We ran r2SCAN+rVV10 on Ta4CN (C2/m, #12) and found that its r2SCAN+rVV10 work of adhesion Wad with Cu(111) is 3.19 J/m^2.

We ran r2SCAN+rVV10 on Lu2Hf4Ga3C3 (Cmcm, #63) (partner: Cu(111)) and found that its r2SCAN+rVV10 work of adhesion Wad with Cu(111) is 3.86 J/m^2 and its wetting ratio Wad/2γ with Cu(111) (r²SCAN+rVV10) is 1.04.

When ZrNb2AlC2 (P6_3/mmc, #194) (partner: Cu(111)) is calculated with r2SCAN+rVV10, the r2SCAN+rVV10 work of adhesion Wad with Cu(111) is 4.32 J/m^2.